Simulation summary

formula & space group & case & theory & remark & highest-frequency Γ mode without LO–TO splitting [cm^-1] \\
\hline
triclinic Cd$_{2}$Pb$_{4}$S$_{3}$Se$_{3}$ & #1 & - & PET-OMAD-S (machine-learned potential) & without LO-TO splitting & 212 \\
CaTiPb2O6 & F-43m & - & SevenNet-0 (machine-learned potential) & without LO-TO splitting & 804 \\
rhombohedral As$_{7}$B$_{6}$In & #146 & - & PET-OMat-S (machine-learned potential) & without LO-TO splitting & 638 \\
monoclinic Mo$_{3}$Re$_{2}$V$_{2}$ & #12 & - & PET-MAD-S 1.6 (machine-learned potential) & without LO-TO splitting & 241 \\
rhombohedral FeRh$_{4}$ & #166 & - & PBEsol & without LO-TO splitting & 285 \\
tetragonal CuPdTa$_{4}$ & #123 & - & PBEsol & without LO-TO splitting & 213 \\
trigonal Cs$_{2}$La$_{2}$OSe$_{3}$ & #156 & - & r2SCAN & without LO-TO splitting & 307 \\
monoclinic C$_{10}$H$_{2}$Cl$_{2}$O$_{2}$S$_{2}$ & #14 & at 2 GPa & r2SCAN+D3(BJ) & without LO-TO splitting & 3266 \\